Computed values

Pca2_1 ZrO2 (101) slab in vacuum (6 cation layers), polar axis c, with 1 × (F⁻ added on the positive face and O replaced by F on the negative face) per 37 Å² cell by r2SCAN+rVV10 (remark: not checked against measurements; the k-mesh can miss a band edge) => ionisation energy E_I on the P+ side 6.71 eV, ionization energy (IE) at the face with negative polarization charge 7.49 eV, electron affinity (EA) on the face with positive polarisation charge 2.65 eV, depth of the conduction band minimum below the vacuum level of the negative polar face 3.42 eV, calculated bandgap energy (counting any surface states) 4.06 eV
T-phase (P42/nmc) HfO2 (112) film with 8 layers of metal ions and vacuum on both sides, indexed on a 3.6 × 3.6 × 5.2 Å cell, with 2 × (O replaced by 2 F) on each face per 36 Å² cell by r2SCAN+rVV10 (remark: not checked against measurements; it may have no barrier to the lower form; only metastable; the k-mesh can miss a band edge) => E_vac − E_VBM at the surface with the higher E_vac 9.63 eV, ionisation energy on the lower-vacuum-level side 9.60 eV, electron affinity E_ea of the termination with the higher vacuum energy 4.17 eV, lower-vacuum-level-side electron affinity 4.14 eV, calculated bandgap energy (counting any surface states) 5.45 eV